{"formula": "Pt2Cu3Au", "sg": "P4/mmm", "xc": "r2SCAN", "optical absorption per unit volume of a small spherical particle in water between 400 and 700 nm [μm²/μm³]": 18, "optical absorption per unit volume of a small spherical particle in water between 700 and 1350 nm [μm²/μm³]": 4.1}
{"formula": "BaLa2Ni", "sg": "R3m", "xc": "r2SCAN", "optical absorption per unit volume of a small spherical particle in water between 400 and 700 nm [μm²/μm³]": 25, "optical absorption per unit volume of a small spherical particle in water between 700 and 1350 nm [μm²/μm³]": 6.3}
{"formula": "Mg5RhPt4", "sg": "P4/mmm", "xc": "r2SCAN", "optical absorption per unit volume of a small spherical particle in water between 400 and 700 nm [μm²/μm³]": 21, "optical absorption per unit volume of a small spherical particle in water between 700 and 1350 nm [μm²/μm³]": 3.6}
{"formula": "Ag4AuSb", "sg": "Pm", "xc": "r2SCAN", "optical absorption per unit volume of a small spherical particle in water between 400 and 700 nm [μm²/μm³]": 19, "optical absorption per unit volume of a small spherical particle in water between 700 and 1350 nm [μm²/μm³]": 3.0}
{"formula": "LaInBi2", "sg": "P4/mmm", "xc": "r²SCAN+rVV10", "optical absorption per unit volume of a small spherical particle in water between 400 and 700 nm [μm²/μm³]": 17, "optical absorption per unit volume of a small spherical particle in water between 700 and 1350 nm [μm²/μm³]": 5.2}
{"formula": "Y6PdZn5", "sg": "Immm", "xc": "r2SCAN", "optical absorption per unit volume of a small spherical particle in water between 400 and 700 nm [μm²/μm³]": 19, "optical absorption per unit volume of a small spherical particle in water between 700 and 1350 nm [μm²/μm³]": 8.0}
{"formula": "TaW3", "sg": "Immm", "xc": "r2SCAN", "optical absorption per unit volume of a small spherical particle in water between 400 and 700 nm [μm²/μm³]": 12, "optical absorption per unit volume of a small spherical particle in water between 700 and 1350 nm [μm²/μm³]": 4.3}
{"formula": "RhPd3Sn2", "sg": "Pmc21", "xc": "r2SCAN", "optical absorption per unit volume of a small spherical particle in water between 400 and 700 nm [μm²/μm³]": 19, "optical absorption per unit volume of a small spherical particle in water between 700 and 1350 nm [μm²/μm³]": 4.5}
{"formula": "SnTaTe2", "sg": "P63/mmc", "xc": "r²SCAN+rVV10", "optical absorption per unit volume of a small spherical particle in water between 400 and 700 nm [μm²/μm³]": 14, "optical absorption per unit volume of a small spherical particle in water between 700 and 1350 nm [μm²/μm³]": 6.9}
{"formula": "Mg5GaAl2", "sg": "Cmcm", "xc": "r2SCAN", "optical absorption per unit volume of a small spherical particle in water between 400 and 700 nm [μm²/μm³]": 4.8, "optical absorption per unit volume of a small spherical particle in water between 700 and 1350 nm [μm²/μm³]": 1.1}
{"formula": "DyNi2Si2", "sg": "I4/mmm", "xc": "r2SCAN", "optical absorption per unit volume of a small spherical particle in water between 400 and 700 nm [μm²/μm³]": 22, "optical absorption per unit volume of a small spherical particle in water between 700 and 1350 nm [μm²/μm³]": 7.1}
{"formula": "CaIrZn4", "sg": "Pmma", "xc": "r2SCAN", "optical absorption per unit volume of a small spherical particle in water between 400 and 700 nm [μm²/μm³]": 24, "optical absorption per unit volume of a small spherical particle in water between 700 and 1350 nm [μm²/μm³]": 4.5}